Crystal & Space group & System & Theory & Remark & Classical hole trapping barrier from configuration-coordinate potential energy curves, defect charge +2 before capture [eV] & Marcus hole-capture barrier, q = +2 [eV] \\
\hline
monoclinic HfO2 & P21/c & interstitial C, net spin 1 μB at charge +3 and 0 μB at charge +2, in a metastable form at charge +2 & r2SCAN & one charge is never the lowest (negative U); the host also self-traps holes; such barriers missed their lab check, and real ones can be far lower & 0.00 & 0.00 \\